DFT results

At the DD-PBE0 on r²SCAN+rVV10 geometries level, a superlattice built from repeated rutile TiO2/GeO2 (001) bilayers (1 and 3 cation planes in turn, stress-free, space group Cmmm) (remark: not checked against measurements) shows a theoretical band-gap energy of 3.67 eV.
At the HSE06 on r²SCAN+rVV10 geometries level, antipolar orthorhombic Pbca ZrO2 with a strontium cation fraction of 3.12% and a compensating oxygen-vacancy concentration of 1.56% of O sites (lattice-matched to the polar phase's (001) plane under -2% biaxial strain, own minimum-energy orientation, cation disorder from a single Zr31SrO63 SQS) (remark: not checked against measurements) shows a theoretical band-gap energy (counting any defect levels) of 5.37 eV.
At the HSE06 on r²SCAN+rVV10 geometries level, gallium-doped AlN, rocksalt phase, doping level 83.3% of cation sites (stress-free, Ga40Al8N48 SQS supercell, one configuration) (remark: this method missed its lab check) shows a theoretical band-gap energy (counting any defect levels) of 2.41 eV.
According to HSE06 on r²SCAN+rVV10 geometries, layered hexagonal (held flat) Ga0.75Sc0.25N with La on 12.5% of the cation sites (stress-free, one quasi-random Ga30Sc12La6N48 cell) (remark: this method missed its lab check) has a theoretical band-gap energy (counting any defect levels) of 2.34 eV.
At the HSE06 on r²SCAN+rVV10 geometries level, Pca2_1 Hf0.5Zr0.5O2:Al with 6.25% Al on the cation sublattice and 1.56% compensating plus 3.12% uncompensated V_O on the O sublattice (zero stress, single Hf15Zr15Al2O61 SQS, homogeneous polarization switching via Pbcm, O ions crossing the cation planes) shows a theoretical band-gap energy (at the transition state) of 1.72 eV.
At the HSE06 on r²SCAN+rVV10 geometries level, bulk BaTiO3 in the tetragonal P4mm phase (at -2.2% biaxial strain in its (001) plane) (remark: not checked against measurements) shows a theoretical band-gap energy of 3.41 eV.
At the HSE06 on r²SCAN+rVV10 geometries level, monoclinic (P21/c) HfO2 with Ti on 37.5% of the cation sites (stress-free, one quasi-random Hf20Ti12O64 cell) (remark: not checked against measurements) shows a theoretical band-gap energy (counting any defect levels) of 4.24 eV.
According to HSE06 on r²SCAN+rVV10 geometries, polar orthorhombic (Pca21) Hf0.5Zr0.5O2 with Ba on 3.12% of the cation sites and compensating vacancies on 1.56% of the O sites ((111) film at +1% biaxial strain, one quasi-random Zr16Hf15BaO63 cell) (remark: not checked against measurements) has a theoretical band-gap energy (counting any defect levels) of 5.39 eV.
According to HSE06 on r²SCAN+rVV10 geometries, zincblende Al0.75Sc0.25N with 2.08% Lu cation substitution (stress-free, Al35Sc12LuN48 SQS supercell, one configuration) (remark: this method missed its lab check) has a theoretical band-gap energy (counting any defect levels) of 4.08 eV.
At the DFT-LDA level, layered hexagonal Al0.67Sc0.33N doped with 8.33 cat% B, held flat (stress-free, Al28Sc16B4N48 SQS supercell, one configuration) (remark: the same calculation in HSE06 missed its lab check) shows a theoretical band-gap energy (counting any defect levels) of 1.39 eV.
According to HSE06 on r²SCAN+rVV10 geometries, the PtSe2(1L)/Ga2S3(1L) stack (polar Ga2S3, α-In2Se3 prototype) (1×1 on 1×1, polar layer lattice-matched by strain and polarized toward PtSe2, contact on its tetrahedral side) (remark: not checked against measurements) has a theoretical band-gap energy of 1.97 eV.
According to HSE06 on r²SCAN+rVV10 geometries, Pca2₁ HfO2 (on a (111) polar-phase template at -2% epitaxial strain, each phase in its own minimum-energy orientation) (remark: not checked against measurements) has a theoretical band-gap energy of 6.15 eV.